[r²SCAN+rVV10] a free-standing (100) film of 5 cation layers cut from monoclinic (P21/c) ZrO2, bare (remark: not checked against measurements): average M–O_2c bond length at the lower-vacuum-level surface = 2.05 Å, average Bader charge of 2-fold cation-coordinated oxygen at the lower-vacuum-level surface = -1.27 e, average M–O_3c bond length at the lower-vacuum-level surface = 2.09 Å, average Bader charge of 3-fold cation-coordinated oxygen at the lower-vacuum-level surface = -1.31 e
[r²SCAN+rVV10] t-HfO2 (110) slab in vacuum (P42/nmc, 6 cation layers), H2O adsorbed on both surfaces at 1 per 26 Å² each, indexed to lattice parameters 3.6, 3.6 and 5.2 Å (remark: not checked against measurements; it may have no barrier to the lower form; sensitive to the arrangement of H; only metastable): mean cation–O bond length for 2-coordinate O on the higher-vacuum-level side = 2.00 Å, avg. O Bader charge (bound to 2 cations, higher-E_vac face) = -1.25 e, mean cation–O bond length for 3-coordinate O on the higher-vacuum-level side = 2.16 Å, avg. O Bader charge (bound to 3 cations, higher-E_vac face) = -1.36 e, mean length of the bonds from μ_2-OH to cations on the higher-vacuum-level face = 2.17 Å, mean QTAIM charge of OH bonded to 2 cations at the surface with the higher vacuum energy level = -0.68 e
[r²SCAN+rVV10] a free-standing (100) film of 10 cation layers cut from rutile (P42/mnm) TiO2, bare (remark: not checked against measurements): mean cation–O bond length for 2-coordinate O on the higher-vacuum-level side = 1.84 Å, avg. O Bader charge (bound to 2 cations, higher-E_vac face) = -1.06 e, mean cation–O bond length for 3-coordinate O on the higher-vacuum-level side = 1.99 Å, avg. O Bader charge (bound to 3 cations, higher-E_vac face) = -1.20 e
[r²SCAN+rVV10] substrate-free Hf0.5Zr0.5O2 film 3 cation layers thick, cut parallel to the (001) plane of the monoclinic P21/c crystal, alternating Hf and Zr planes, bare surfaces (remark: not checked against measurements; it may have no barrier to the lower form; only metastable): average M–O_2c bond length at the lower-vacuum-level surface = 1.98 Å, average Bader charge of 2-fold cation-coordinated oxygen at the lower-vacuum-level surface = -1.23 e, average M–O_3c bond length at the lower-vacuum-level surface = 2.15 Å, average Bader charge of 3-fold cation-coordinated oxygen at the lower-vacuum-level surface = -1.35 e, average M–O_4c bond length at the lower-vacuum-level surface = 2.22 Å, average Bader charge of 4-fold cation-coordinated oxygen at the lower-vacuum-level surface = -1.37 e